DFT results

SiHCl3* on Mo(111) was studied in rev-vdW-DF2 (remark: some starts fell apart, so it may be short-lived), where its shortest bond from adsorbate Cl to surface Mo equals 2.72 Å, its longest Cl-Si bond length within the adsorbate equals 2.10 Å and its Si-H bond length within the adsorbate equals 1.51 Å.